Computed values

Q: What does r²SCAN give for CaAu2SnGe (P4/nmm)?
A: The orbital-resolved DOS at E_F for Ca 3d (eV⁻¹ per Ca atom) is 0.26, the orbital-resolved DOS at E_F for Au 5d (eV⁻¹ per Au atom) is 0.11, the orbital-resolved DOS at E_F for Sn 5s (eV⁻¹ per Sn atom) is 0.095, the orbital-resolved DOS at E_F for Sn 5p (eV⁻¹ per Sn atom) is 0.36, the orbital-resolved DOS at E_F for Ge 4s (eV⁻¹ per Ge atom) is 0.043 and the orbital-resolved DOS at E_F for Ge 4p (eV⁻¹ per Ge atom) is 0.55.

Task: estimate the r²SCAN result for La2Ni3PdGe4 (P-4m2).
Answer: orbital-resolved DOS at E_F for La 5d (eV⁻¹ per La atom) 0.68, orbital-resolved DOS at E_F for La 4f (eV⁻¹ per La atom) 0.083, orbital-resolved DOS at E_F for Ni 3d (eV⁻¹ per Ni atom) 0.66, orbital-resolved DOS at E_F for Pd 4d (eV⁻¹ per Pd atom) 0.38, orbital-resolved DOS at E_F for Ge 4s (eV⁻¹ per Ge atom) 0.040 and orbital-resolved DOS at E_F for Ge 4p (eV⁻¹ per Ge atom) 0.41

Q: What does r²SCAN give for YNiGa3 (I-4m2)?
A: The orbital-resolved DOS at E_F for Y 4d (eV⁻¹ per Y atom) is 0.70, the orbital-resolved DOS at E_F for Ni 3d (eV⁻¹ per Ni atom) is 0.69, the orbital-resolved DOS at E_F for Ga 4s (eV⁻¹ per Ga atom) is 0.022 and the orbital-resolved DOS at E_F for Ga 4p (eV⁻¹ per Ga atom) is 0.25.

Q: What does r²SCAN give for MgRh3B (Pm-3m)?
A: The orbital-resolved DOS at E_F for Rh 4d (eV⁻¹ per Rh atom) is 0.89 and the orbital-resolved DOS at E_F for B 2p (eV⁻¹ per B atom) is 0.11.

Q: What does r²SCAN give for W2NiP3 (C2/m)?
A: The orbital-resolved DOS at E_F for W 5d (eV⁻¹ per W atom) is 0.56, the orbital-resolved DOS at E_F for Ni 3d (eV⁻¹ per Ni atom) is 0.45 and the orbital-resolved DOS at E_F for P 3p (eV⁻¹ per P atom) is 0.17.

Q: What does r2SCAN+rVV10 give for AgV4S8 (Pm)?
A: The orbital-resolved DOS at E_F for Ag 4d (eV⁻¹ per Ag atom) is 0.007, the orbital-resolved DOS at E_F for V 3d (eV⁻¹ per V atom) is 0.42 and the orbital-resolved DOS at E_F for S 3p (eV⁻¹ per S atom) is 0.036.

Task: estimate the r²SCAN result for Sr2BiSnO6 (P2_1/c).
Answer: orbital-resolved DOS at E_F for Sr 4d (eV⁻¹ per Sr atom) 0.014, orbital-resolved DOS at E_F for Bi 6s (eV⁻¹ per Bi atom) 0.48, orbital-resolved DOS at E_F for Bi 6p (eV⁻¹ per Bi atom) 0.007, orbital-resolved DOS at E_F for Sn 5s (eV⁻¹ per Sn atom) 0.025, orbital-resolved DOS at E_F for Sn 5p (eV⁻¹ per Sn atom) 0.066 and orbital-resolved DOS at E_F for O 2p (eV⁻¹ per O atom) 0.20

Q: What does r²SCAN give for La2MgCu4Ga3 (P-4m2)?
A: The orbital-resolved DOS at E_F for La 5d (eV⁻¹ per La atom) is 1.30, the orbital-resolved DOS at E_F for La 4f (eV⁻¹ per La atom) is 0.090, the orbital-resolved DOS at E_F for Cu 3d (eV⁻¹ per Cu atom) is 0.14, the orbital-resolved DOS at E_F for Ga 4s (eV⁻¹ per Ga atom) is 0.036 and the orbital-resolved DOS at E_F for Ga 4p (eV⁻¹ per Ga atom) is 0.74.

Task: estimate the r²SCAN result for Ag4InGa (C2/m).
Answer: orbital-resolved DOS at E_F for Ag 4d (eV⁻¹ per Ag atom) 0.052, orbital-resolved DOS at E_F for In 5s (eV⁻¹ per In atom) 0.082, orbital-resolved DOS at E_F for In 5p (eV⁻¹ per In atom) 0.47, orbital-resolved DOS at E_F for Ga 4s (eV⁻¹ per Ga atom) 0.073 and orbital-resolved DOS at E_F for Ga 4p (eV⁻¹ per Ga atom) 0.53

Task: estimate the r²SCAN result for La4AuC (C2/c).
Answer: orbital-resolved DOS at E_F for La 5d (eV⁻¹ per La atom) 1.13, orbital-resolved DOS at E_F for La 4f (eV⁻¹ per La atom) 0.10, orbital-resolved DOS at E_F for Au 5d (eV⁻¹ per Au atom) 0.083 and orbital-resolved DOS at E_F for C 2p (eV⁻¹ per C atom) 0.20

Task: estimate the r²SCAN result for Mo2Pd3 (I4/mmm).
Answer: orbital-resolved DOS at E_F for Mo 4d (eV⁻¹ per Mo atom) 1.33 and orbital-resolved DOS at E_F for Pd 4d (eV⁻¹ per Pd atom) 0.53

Task: estimate the r2SCAN+rVV10 result for Sr4Ga2Bi5 (P2/m).
Answer: orbital-resolved DOS at E_F for Sr 4d (eV⁻¹ per Sr atom) 0.22, orbital-resolved DOS at E_F for Ga 4s (eV⁻¹ per Ga atom) 0.055, orbital-resolved DOS at E_F for Ga 4p (eV⁻¹ per Ga atom) 0.26, orbital-resolved DOS at E_F for Bi 6s (eV⁻¹ per Bi atom) 0.031 and orbital-resolved DOS at E_F for Bi 6p (eV⁻¹ per Bi atom) 0.44

Q: What does r²SCAN give for rhombohedral Y2Fe17?
A: The orbital-resolved DOS at E_F for Y 4d (eV⁻¹ per Y atom) is 0.34 and the orbital-resolved DOS at E_F for Fe 3d (eV⁻¹ per Fe atom) is 0.40.

Task: estimate the r²SCAN result for Mo3Zn3N (Fd-3m).
Answer: orbital-resolved DOS at E_F for Mo 4d (eV⁻¹ per Mo atom) 1.04, orbital-resolved DOS at E_F for Zn 3d (eV⁻¹ per Zn atom) 0.023 and orbital-resolved DOS at E_F for N 2p (eV⁻¹ per N atom) 0.097

Task: estimate the r²SCAN result for Ca5Ag2 (C2/c).
Answer: orbital-resolved DOS at E_F for Ca 3d (eV⁻¹ per Ca atom) 0.65 and orbital-resolved DOS at E_F for Ag 4d (eV⁻¹ per Ag atom) 0.026

Q: What does r²SCAN give for Ni3Pt (C2/m)?
A: The orbital-resolved DOS at E_F for Ni 3d (eV⁻¹ per Ni atom) is 0.74 and the orbital-resolved DOS at E_F for Pt 5d (eV⁻¹ per Pt atom) is 0.42.